Task: estimate the r²SCAN result for Mg_Al near the a-Al2O3/a-InGa3Zn2O8 interface (0.0 Å into the amorphous InGa3Zn2O8 from interface 1, at a site bonded to 5 O, Fermi level at the VBM of amorphous InGa3Zn2O8, against hcp Mg and fcc Al) (remark: one site in one model; not checked against measurements).
Answer: ΔHf (q = +1) 3.93 eV and ΔHf (q = -1) 3.85 eV

Task: estimate the rev-vdW-DF2 result for Ru(PF3)2 on Si-precovered (14.4 Si/nm²) Ru/Si-terminated CsCl-type RuSi(110) (A = 0.97 nm²) (remark: the surface itself rearranges; the layer rearranges into a higher form than its reference, and a lower one may exist).
Answer: shortest Ru–Si bond length between adsorbate and surface 2.33 Å, Ru-P bond length of the adsorbed species 2.24 Å and r_max(F–P), adsorbate-internal bonds 1.59 Å

Q: What does HISS give for N on O's site in alpha-quartz GeO2 in P3121 (net spin 1 μB at charge 0 and 0 μB at charge -1) (remark: such values missed their lab check)?
A: The Franck–Condon energy EFC in final charge state 0, from the ground-state geometry of initial charge state -1 is 1.20 eV, the Huang-Rhys parameter for charge state 0, from the relaxed geometry of charge state -1 is 32, the accepting-mode phonon energy ħΩ for charge state 0, along the 0/-1 configuration coordinate is 32 meV, the Franck–Condon energy EFC in final charge state -1, from the ground-state geometry of initial charge state 0 is 1.22 eV, the Huang-Rhys parameter for charge state -1, from the relaxed geometry of charge state 0 is 30 and the accepting-mode phonon energy ħΩ for charge state -1, along the 0/-1 configuration coordinate is 35 meV.

Task: estimate the HSE06 on r2SCAN+rVV10 geometries result for Pca2₁ ZrO2 with 6.25% Sr on cation sites, compensated by vacancies on 3.12% of O sites ((111) film, 0% biaxial strain, Zr30Sr2O62 SQS cell, homogeneous polarization switching via Pbcm with O crossing the cation planes) (remark: not checked against measurements).
Answer: activation barrier for ferroelectric switching 144.1 meV per formula unit

Q: What does r²SCAN give for Pca2₁ Hf0.75Zr0.25O2 with 3.12% Ca on cation sites, compensated by vacancies on 1.56% of O sites (stress-free boundary conditions, one quasirandom Hf23Zr8CaO63 simulation cell, whole-cell polarization switching that swaps polar and spacer layers) (remark: the same calculation in r2SCAN+rVV10 missed its lab check; another path to the same state is lower; real films switch at far lower fields)?
A: The forward intrinsic coercive field (maximum-slope estimate from the switching path) is 13.8 MV/cm and the intrinsic coercive field from the maximum slope of the switching path, backward is 12.5 MV/cm.

Q: What does HISS give for C incorporated on the O sublattice paired with La incorporated on the Hf sublattice in baddeleyite-type hafnium dioxide (on O bonded to 4 Hf at 2.20 Å on average, magnetization 0 μB per cell at charge -1 and 1 μB per cell at charge -2, not the lowest-energy form at charge -1) (remark: a lower electronic state was found; the host also self-traps holes; such values missed their lab check)?
A: The vertical emission energy for radiative hole capture at charge state -2 is 2.31 eV and the vertical excitation energy from the VBM to the defect level, initial charge state -1 is 4.16 eV.

Task: estimate the r2SCAN+rVV10 result for the reaction Ga-O + H2O → Ga-OH + H-O of one molecule with one Ga-O bond in InGaZnO4 (amorphous) (at one 2.13 Å bond picked for a low transition state, with the attacked Ga bonded to 5 O, and the leaving O to 2 Zn, 1 In and 1 Ga at angles of 93°, 121° and 129° to the bond) (remark: a learned potential made the glass; other bonds change too; the molecule falls apart with no barrier).
Answer: reaction-energy zero-point correction ΔZPE (free gas and pristine glass as reference) 0.11 eV

Task: estimate the r2SCAN-D4//ωB97X-D3(BJ) result for the reaction of SnHCl3 with H2 to form SnH2Cl2 and HCl in the gas phase (remark: the same calculation in ωB97M-V missed its lab check on activation energies).
Answer: ΔH‡ (298 K, singlet path, vs. separated reactants) 167.5 kJ mol⁻¹

Task: estimate the r2SCAN+rVV10 result for the band of the antisymmetric deformation of CH3 bonded to Pt (6 modes per cell) at the reacting site after the step Pt(MeCp)Me3 → C9H15Pt* + H* (Pt(MeCp)Me3 dissociates at a C-H bond of the ring's methyl) on bare iridium (111) substrate (simulation cell of 1.0 nm²) (remark: such values missed their lab check in r2SCAN+rVV10; the product may have lower forms).
Answer: intensity-weighted band centre (harmonic) 1443 1/cm and harmonic freq. (deuterated, H → D) 1049 1/cm

Q: What does DD-r2SCAN give for Si incorporated on the Ga sublattice paired with an As monovacancy in ZB gallium(III) arsenide (energetically preferred configuration in each charge state) (remark: the pair may not be bound)?
A: The (+2/0) level relative to the valence band maximum is 0.52 eV, the pressure coefficient of the (+2/0) transition level relative to the valence band maximum is -64 meV/GPa and the linear pressure coefficient of E_CBM − ε(+2/0) is 178 meV/GPa.

Q: What does DD-r2SCAN give for Zn on Y's site in cubic Y2O3 in Ia-3 (on the Y site with 6 O neighbours at a mean 2.28 Å, net spin 3 μB at charge +2 and 2 μB at charge +1, in a metastable form at charge +2) (remark: the same atoms are lower as another defect; the carrier changes its orbital on the way; the host also self-traps holes; such barriers missed their lab check, and real ones can be far lower)?
A: The Marcus barrier for hole capture in charge state +1 is 0.05 eV.

Task: estimate the rev-vdW-DF2//r2SCAN+rVV10 result for C2H4 on Ge(100)(2×1) with a single OH and a single H on each dimer, the OH groups aligned on one side of the row (coverage 0.78 per nm², reacted: 2 of its C on 1 Ge, inserted into a surface bond, and in the surface 1 Ge-Ge bond opened) (remark: not checked against measurements; other products may be lower).
Answer: energy of reactive adsorption from the gas phase, negative for exothermic adsorption -0.81 eV